DFT results

MnGeO3 (C2/c) by r2SCAN+U => m*$_{DOS}$ (electrons) 0.36 m0, N$_c$ at 300 K 5.5e+18 per cm³, separation between the lowest conduction band and the next one of the same spin 2.07 eV, m$_h$ 3.5 m0, hole DOS mass m$_{dh}$ 3.7 m0, effective density of states for holes at T = 300 K 1.8e+20 per cm³